First-principles data

r2SCAN+U+rVV10 shifted to the HSE06 gap predicts that Tl2SrVCl6 (R-3, #148) has a long-wavelength refractive index of 1.88, a high-frequency relative permittivity of 3.54, an index of refraction at 589 nm of 1.93, a static electronic birefringence of 0.020, a birefringence (λ = 589 nm) of 0.022 and an Abbe number of 28.
In the lab, MoO3·H2O (P-1) shows a formation enthalpy of -250 kcal/mol for H2MoO4 (white, 298 K). r2SCAN+rVV10 gives α-MoO3·H2O a heat of formation of -1.64 eV per atom.